DFT results

PBEsol predicts that Nb<sub>3</sub>SbSnTi<sub>3</sub> (space group R3, no. 146) (constrained to the Zr<sub>3</sub>Nb<sub>3</sub>SnSb lattice) has an electronic DOS in a window of about ±0.2 eV centered on the Fermi energy of 1.582 states/eV per atom.
revTPSS gives RuTa (space group P4/mmm, no. 123) (biaxial ε<sub>∥</sub> = -1%, (110) plane) an electronic DOS in a window of about ±0.2 eV centered on the Fermi energy of 0.972 states/eV per atom, a mean magnitude of the group velocity on the Fermi surface of 4.934 10⁵ m/s, a strain energy per atom of 3.226 meV/atom and an average in-plane stress (tensile positive) of -3.404 GPa.
LDA predicts that ordered PtS<sub>0.5</sub>Se<sub>1.5</sub> (space group Cm, no. 8) (biaxial ε<sub>∥</sub> = +1.6%, (100) plane) has an electronic DOS in a window of about ±0.2 eV centered on the Fermi energy of 0.213 states/eV per atom, a strain energy per atom of 5.222 meV/atom and an average in-plane stress (tensile positive) of 2.796 GPa.
PBEsol predicts that IrPtNiAl3 (space group P4mm) has an electronic DOS in a window of about ±0.2 eV centered on the Fermi energy of 0.312 states/eV per atom, a Drude ħω_p (rms average over x, y and z) of 5.289 eV, an intraband plasma frequency ω<sub>p</sub> (E ∥ ab) of 5.386 eV, a c-axis Drude plasma frequency of 5.092 eV, a direction-averaged ρλ of 12.71 10⁻¹⁶ Ω m² and a ρ<sub>0λ</sub> within the basal plane of 11.72 10⁻¹⁶ Ω m².